aqueous-phase silicon–oxygen bond scission by F⁻ in silicon oxynitride modeled as the Si(NHSiH3)(OSiH3)(OH)-OSiH3 cluster, 3 further explicit waters, etchant at 1 mol/L, associative path by LC-ωPBE-D3(BJ)/SMD//B3LYP-D4 (remark: this method missed its lab check) => Gibbs energy of the reactant complex relative to the separated reactants (25 °C) 28.5 kJ/mol, Gibbs energy of the first transition state relative to the separated reactants (Si-F forms, 25 °C) 46.1 kJ/mol, Gibbs energy of the intermediate relative to the separated reactants (adduct, 25 °C) 32.7 kJ/mol, Gibbs energy of the second transition state relative to the separated reactants (Si-O breaks, 25 °C) 78.1 kJ/mol, Gibbs energy of the product complex relative to the separated reactants (25 °C) 39.0 kJ/mol
wet-etch step in which aqueous HF2⁻ breaks the Ga-N bond of the GaN cluster model Ga(OH)2(H2O)-NHGa(OH)2(H2O), 3 further explicit waters, etchant at 1 mol/L, a path on which the metal first binds the new group by ωB97M-V/C-PCM//B3LYP-D4 (remark: this method missed its lab check; includes the metal's uptake of water; the metal may hold too few waters; forms with a further bridge, which can be much lower, were left out) => Gibbs energy of the reactant complex relative to the separated reactants (25 °C) 0.2 kJ/mol, Gibbs energy of the first transition state relative to the separated reactants (Ga-F forms, 25 °C) 8.1 kJ/mol, Gibbs energy of the first intermediate relative to the separated reactants (with the bond whole and a new group other than water on the metal, 25 °C) -19.5 kJ/mol, Gibbs energy of the second transition state relative to the separated reactants (Ga-F forms and 2 H transfers, 25 °C) -9.0 kJ/mol, Gibbs energy of the second intermediate relative to the separated reactants (with the bond whole and a new group other than water on the metal, 25 °C) -45.2 kJ/mol, Gibbs energy of the third transition state relative to the separated reactants (Ga-N breaks, 25 °C) 12.9 kJ/mol
aqueous cleavage of the Si-O bond of SiF2-O in the ring SiF2O(SiH2O)4 (a cluster model of SiO2) by F⁻, 3 further explicit waters, etchant at 1 mol/L, associative path by LC-ωPBE-D3(BJ)/SMD//B3LYP-D4 (remark: this method missed its lab check) => Gibbs energy of the reactant complex relative to the separated reactants (25 °C) 30.5 kJ/mol, Gibbs energy of the first intermediate relative to the separated reactants (adduct, 25 °C) -6.4 kJ/mol, Gibbs energy of the second transition state relative to the separated reactants (Si-O forms, 25 °C) 12.4 kJ/mol, Gibbs energy of the second intermediate relative to the separated reactants (adduct, 25 °C) 1.7 kJ/mol, Gibbs energy of the third transition state relative to the separated reactants (3 H transfers, 25 °C) 35.6 kJ/mol, Gibbs energy of the third intermediate relative to the separated reactants (adduct, 25 °C) 29.1 kJ/mol
wet-etch step in which aqueous NH2O⁻ breaks the Si-O bond of the SiO2 cluster model Si(OSiH3)2F-OSiH3, 3 further explicit waters, etchant at 1 mol/L, associative path by ωB97M-V/SMD//B3LYP-D4 (remark: this method missed its lab check) => Gibbs energy of the reactant complex relative to the separated reactants (25 °C) 21.3 kJ/mol, Gibbs energy of the first transition state relative to the separated reactants (Si-O forms and H transfer, 25 °C) 41.3 kJ/mol, Gibbs energy of the first intermediate relative to the separated reactants (adduct, 25 °C) -37.7 kJ/mol, Gibbs energy of the second transition state relative to the separated reactants (Si-O forms, 25 °C) 4.4 kJ/mol, Gibbs energy of the second intermediate relative to the separated reactants (adduct, 25 °C) -13.4 kJ/mol, Gibbs energy of the third transition state relative to the separated reactants (Si-O breaks, 25 °C) 22.3 kJ/mol
In–Sb bond oxidation in In(OH)2(H2O)-SbH2 (InSb cluster model) by aqueous Br2, 3 further explicit waters, etchant at 1 mol/L by ωB97M-V/SMD//B3LYP-D4 (remark: this method missed its lab check; includes the metal's uptake of water; the metal may hold too few waters) => Gibbs energy of the reactant complex relative to the separated reactants (25 °C) 27.2 kJ/mol, Gibbs energy of the product complex relative to the separated reactants (25 °C) -276.1 kJ/mol
the aqueous cleavage of the Si-N bond of Si(NHSiH3)(OH)2-NHSiH3 (a cluster model of silicon nitride) by water, 3 further explicit waters, in pure water, associative path by ωB97M-V/SMD//B3LYP-D4 (remark: this method missed its lab check) => Gibbs energy of the reactant complex relative to the separated reactants (25 °C) 12.9 kJ/mol, Gibbs energy of the first transition state relative to the separated reactants (Si-O forms and 2 H transfers, 25 °C) 93.8 kJ/mol, Gibbs energy of the first intermediate relative to the separated reactants (adduct, 25 °C) 92.9 kJ/mol, Gibbs energy of the second transition state relative to the separated reactants (H transfer, 25 °C) 93.7 kJ/mol, Gibbs energy of the second intermediate relative to the separated reactants (adduct, 25 °C) 24.5 kJ/mol, Gibbs energy of the product complex relative to the separated reactants (25 °C) -12.8 kJ/mol
the aqueous cleavage of the Si-N bond of Si(NH2)-NH at a corner of the cage Si4(NH)6, whose other corners bear H (a cluster model of silicon nitride) by HF, 3 further explicit waters, etchant at 1 mol/L, direct path with no adduct by ωB97M-V/SMD//B3LYP-D4 (remark: this method missed its lab check) => Gibbs energy of the reactant complex relative to the separated reactants (25 °C) 5.0 kJ/mol, Gibbs energy of the transition state relative to the separated reactants (Si-F forms and Si-N breaks, 25 °C) 9.5 kJ/mol, Gibbs energy of the product complex relative to the separated reactants (25 °C) -106.6 kJ/mol
the aqueous cleavage of the Si-H bond of Si(OSiH3)3-H (a cluster model of silicon's native oxide) by water (helped by NH3), 3 further explicit waters, etchant at 1 mol/L, associative path by PBE0-D3(BJ)/SMD//B3LYP-D4 (remark: this method missed its lab check) => Gibbs energy of the reactant complex relative to the separated reactants (25 °C) 35.2 kJ/mol, Gibbs energy of the first transition state relative to the separated reactants (Si-O forms and H transfer, 25 °C) 56.5 kJ/mol, Gibbs energy of the intermediate relative to the separated reactants (adduct, 25 °C) 38.8 kJ/mol, Gibbs energy of the second transition state relative to the separated reactants (Si-H breaks and H transfer, 25 °C) 73.6 kJ/mol, Gibbs energy of the product complex relative to the separated reactants (25 °C) -57.1 kJ/mol